Calculated properties

Q: What does r2SCAN give for an O atom (bonded to 4 Ga; 2.31 Å from the defect) at interstitial H (charge -1; as H on metal; nearest metals Ga at 1.7 Å, Ga at 1.8 Å, Ga at 2.3 Å, Ga at 2.8 Å and In at 3.3 Å) in amorphous In-Ga oxide (In:Ga = 1:5) (remark: such values missed their lab check; a learned potential made the glass; usually not the lowest form at this charge)?
A: The oxygen-17 quadrupolar coupling C_Q is -3.10 MHz and the quadrupolar asymmetry is 0.33.

Q: What does r2SCAN-D4//ωB97X-D3(BJ) give for the pre-reactive complex for the silylation reaction MoCl4 + SiH2Cl2 → Mo(SiHCl2)Cl3 + HCl in the gas phase (spin triplet) (remark: not checked against measurements)?
A: The enthalpy at 298 K with respect to the infinitely separated reactants is -10.6 kJ mol⁻¹.